r²SCAN predicts that Sr2HfTiO6 [Pmm2] (+1.5% biaxial strain in the (010) plane) has a longest distance from Ti to its first shell of neighbours of 2.285 Å and a strain normal to the (010) plane of -0.833 %.

GGA-PBEsol gives ZrTiNbN3 [Imm2] (-2.4% biaxial strain in the (001) plane) a longest distance from Ti to its first shell of neighbours of 2.171 Å and a strain normal to the (001) plane of 1.946 %.